{"formula": "amorphous In-Ga-Zn oxide (In:Ga:Zn = 5:1:6)", "case": "In atom (neighbours O at 2.13, 2.15, 2.15, 2.19 and 2.21 Å; nearest metal In at 3.29 Å; 5.07 Å from the defect) at an O vacancy holding one H (charge 0; as H on metal; the missing O was bonded to 1 In, 1 Ga and 1 Zn; nearest metals Ga at 2.0 Å, In at 2.1 Å, Zn at 2.5 Å, Zn at 3.3 Å and Zn at 3.7 Å)", "xc": "DFT-r2SCAN", "remark": "not checked against measurements; a learned potential made the glass; it may ionize in a larger cell; this method's Ga and In couplings were 30 to 70% too small in two measured radicals; the isotropic part lacks core polarization; this form is never the stable one in HSE06", "isotropic ¹¹⁵In hyperfine coupling [MHz]": 75.9, "principal ¹¹⁵In hyperfine value (smallest in size) [MHz]": 74.4, "principal ¹¹⁵In hyperfine value (middle in size) [MHz]": 74.5, "principal ¹¹⁵In hyperfine value (largest in size) [MHz]": 78.7}
{"formula": "a-In-Ga-O (cation ratio In:Ga = 1:2)", "case": "In atom (neighbours O at 2.14, 2.15, 2.20 and 2.22 Å; H at 2.42 Å; nearest metal Ga at 3.02 Å; 2.26 Å from the defect) with the most spin in its sphere at an O vacancy holding one H (charge 0; as H on metal; the missing O was bonded to 1 In and 3 Ga; nearest metals Ga at 1.4 Å, Ga at 2.2 Å, In at 2.3 Å, Ga at 2.7 Å and Ga at 3.3 Å)", "xc": "HSE06 on r2SCAN geometries", "remark": "not checked against measurements; a learned potential made the glass; it may ionize in a larger cell; this method's Ga and In couplings were 30 to 70% too small in two measured radicals; the isotropic part lacks core polarization; this form is never the stable one in HSE06", "isotropic ¹¹⁵In hyperfine coupling [MHz]": 5879, "principal ¹¹⁵In hyperfine value (smallest in size) [MHz]": 5801, "principal ¹¹⁵In hyperfine value (middle in size) [MHz]": 5803, "principal ¹¹⁵In hyperfine value (largest in size) [MHz]": 6031}
{"formula": "a-In–Ga–Zn–O with cation ratio In:Ga:Zn = 1:2:1", "case": "In atom (neighbours O at 2.09, 2.11, 2.15, 2.17 and 2.34 Å; nearest metal Ga at 3.04 Å; 4.83 Å from the defect) at an O vacancy with two H 2.4 and 2.7 Å away (charge +1; as H2; the missing O was bonded to 1 In, 1 Ga and 1 Zn; the metals nearest to the vacant site are Ga at 2.0 Å, Zn at 2.0 Å, In at 2.9 Å, Ga at 3.1 Å and Ga at 3.2 Å)", "xc": "HSE06 on r2SCAN geometries", "remark": "not checked against measurements; a learned potential made the glass; this method's Ga and In couplings were 30 to 70% too small in two measured radicals; the isotropic part lacks core polarization; this form is never the stable one in HSE06", "isotropic ¹¹⁵In hyperfine coupling [MHz]": 107, "principal ¹¹⁵In hyperfine value (smallest in size) [MHz]": 105, "principal ¹¹⁵In hyperfine value (middle in size) [MHz]": 106, "principal ¹¹⁵In hyperfine value (largest in size) [MHz]": 109}
{"formula": "low-density amorphous InGaZnO4 (4.75 g/cm³)", "case": "In atom (neighbours O at 1.99, 2.15, 2.16 and 2.26 Å; H at 1.84 Å; nearest metal Ga at 3.01 Å; 1.84 Å from the defect) at an O vacancy holding one H (charge 0; as H on metal; the missing O was bonded to 2 In and 1 Zn; nearest metals In at 2.1 Å, Zn at 2.5 Å, In at 2.5 Å, Zn at 2.6 Å and Zn at 3.7 Å)", "xc": "DFT-r2SCAN", "remark": "not checked against measurements; a learned potential made the glass; this method's Ga and In couplings were 30 to 70% too small in two measured radicals; the isotropic part lacks core polarization; this form is never the stable one in HSE06", "isotropic ¹¹⁵In hyperfine coupling [MHz]": 121, "principal ¹¹⁵In hyperfine value (smallest in size) [MHz]": 115, "principal ¹¹⁵In hyperfine value (middle in size) [MHz]": 116, "principal ¹¹⁵In hyperfine value (largest in size) [MHz]": 133}